ZnInPO4 in Pna21
functional: r2SCAN+rVV10
static relative permittivity: 17

AsSr2Te4Tl in #8
functional: r2SCAN+rVV10
static relative permittivity: 23

As2KPdTl in #63
functional: r2SCAN+rVV10
static relative permittivity: 32

As5Re3SbSn in #42
functional: r2SCAN+rVV10
static relative permittivity: 32

K4Po3 in R-3m
functional: r2SCAN+rVV10
static relative permittivity: 8

Al2As3In in #44
functional: r2SCAN+rVV10
static relative permittivity: 12

Ga2I3 in #148
functional: r2SCAN+rVV10
static relative permittivity: 11

BaO6SrTi2 in #8
functional: HSE06 hybrid DFT
static relative permittivity: 63
expt.: Ba0.5Sr0.5TiO3 (alloy, Pm-3m): static permittivity 1994 (ceramic, 298 K, at 100 MHz)

O2Sr in #139
functional: r2SCAN meta-GGA
static relative permittivity: 12

O12TeY6 in #148
functional: r2SCAN meta-GGA
static relative permittivity: 14

HfS2 in #227
functional: r2SCAN+rVV10
static relative permittivity: 33
expt.: HfS2 (CdI2 type, P-3m1): static permittivity 23.1 (in the basal plane, 298 K, infrared reflectance)

Na2PtTe2 in #71
functional: r2SCAN+rVV10
static relative permittivity: 17

BiNaS2 in #15
functional: r2SCAN meta-GGA
static relative permittivity: 38

LaBiOS2 in P21/m
functional: r2SCAN+rVV10
static relative permittivity: 70

BCsF4 in #85
functional: r2SCAN meta-GGA
static relative permittivity: 5

RbIBr2 in Pnma
functional: r2SCAN+rVV10
static relative permittivity: 7

BeLa2O4 in #14
functional: r2SCAN meta-GGA
static relative permittivity: 29

BBeN2Na in #46
functional: r2SCAN meta-GGA
static relative permittivity: 8

cubic AlF6K2Li in #225
functional: r2SCAN meta-GGA
static relative permittivity: 7

HfIN in #11
functional: r2SCAN+D4
static relative permittivity: 12

Cu2GeS3 in #36
functional: r2SCAN meta-GGA
static relative permittivity: 12

O13Rb2W4 in #3
functional: r2SCAN meta-GGA
static relative permittivity: 15

AuKSe2 in #127
functional: r2SCAN+rVV10
static relative permittivity: 10

RbBiCl2F2 in P21/m
functional: r2SCAN+rVV10
static relative permittivity: 9

CuIn3Ir2S8 in #44
functional: r2SCAN meta-GGA
static relative permittivity: 16

HgNb2O6 in #12
functional: r2SCAN+D4
static relative permittivity: 17

HO2Sc in #36
functional: r2SCAN meta-GGA
static relative permittivity: 11

Ag2CaS2 in #164
functional: r2SCAN meta-GGA
static relative permittivity: 14

AsSrTl in #62
functional: r2SCAN+rVV10
static relative permittivity: 22

NOP in #19
functional: HSE06 hybrid DFT
static relative permittivity: 6

Br3Rb in #166
functional: r2SCAN+rVV10
static relative permittivity: 8

CsCuMgS2 in #119
functional: r2SCAN+rVV10
static relative permittivity: 8